r2SCAN meta-GGA gives the 24 Ga atoms in amorphous indium gallium oxide with an atomic In:Ga ratio of 2:1 (defect-free, quenched sample 6) (remark: such values missed their lab check; a learned potential made the glass) a mean abs(C_Q) of Ga-71 over all sites of 16.8 MHz, a mean gallium-71 quadrupolar coupling magnitude C_Q for the 11 atoms with 4 oxygen nearest neighbours of 18.5 MHz and a mean gallium-71 quadrupolar coupling magnitude C_Q for the 12 atoms with 5 oxygen nearest neighbours of 15.2 MHz.
r2SCAN meta-GGA gives the 24 Ga atoms in non-crystalline In–Ga–Zn oxide with [In]:[Ga]:[Zn] = 3:2:1 (defect-free, quenched sample 5) (remark: such values missed their lab check; a learned potential made the glass) a mean abs(C_Q) of Ga-71 over all sites of 14.4 MHz, a mean gallium-71 quadrupolar coupling magnitude C_Q for the 17 atoms with 4 oxygen nearest neighbours of 13.0 MHz and a mean gallium-71 quadrupolar coupling magnitude C_Q for the 5 atoms with 5 oxygen nearest neighbours of 19.0 MHz.